{"formula": "Hf2SnSiO8", "sg": "I-4m2, #119", "case": "neutral point defect Sn_Hf (8-fold site), 24-site supercell, all Δμ = 0 relative to the elemental phases", "xc": "r2SCAN+rVV10", "formation enthalpy [eV]": 6.72}
{"formula": "SnP3", "sg": "R-3m, #166", "case": "neutral point defect P_i, P-rich environment, 32 atoms per supercell", "xc": "GGA-PBE", "formation enthalpy [eV]": 1.85}
{"formula": "Ga4PAs3", "sg": "I-42m, #121", "case": "neutral point defect V_P, 32-site supercell, all Δμ = 0 relative to the elemental phases", "xc": "RPBE", "remark": "doubtful: it includes the strain energy of another functional's geometry", "formation enthalpy [eV]": 2.91}
{"formula": "In3Al3P2Sb4", "sg": "P3m1, #156", "case": "neutral point defect V_In (next to 3 P and 1 Sb), 36-site supercell, all Δμ = 0 relative to the elemental phases", "xc": "DFT-LDA", "remark": "doubtful: it includes the strain energy of another functional's geometry", "formation enthalpy [eV]": 3.78}
{"formula": "beta-AlF3", "case": "neutral point defect V_Al (site 1 of 2), F-rich environment, 24 atoms per supercell", "xc": "SevenNet-0 (machine-learned potential)", "formation enthalpy [eV]": 3.45}
{"formula": "NbTiS4", "sg": "P-6m2, #187", "case": "neutral point defect V_S (next to 3 Ti), 24-site supercell, all Δμ = 0 relative to the elemental phases", "xc": "PET-OMat-S (machine-learned potential)", "remark": "doubtful: it includes the strain energy of another functional's geometry", "formation enthalpy [eV]": 1.08}
{"formula": "Zn2GaAl3O8", "sg": "R-3m", "case": "neutral O vacancy (next to 2 Al, 1 Ga and 1 Zn), 28-atom cell, from the pure elements", "xc": "GGA-PBEsol", "formation enthalpy [eV]": 5.51}
{"formula": "Hg4ZnSe5", "sg": "Cm", "case": "neutral Se vacancy (site 3 of 5), 30-atom cell, from the pure elements", "xc": "PET-MAD-S 1.6 (machine-learned potential)", "formation enthalpy [eV]": 1.63}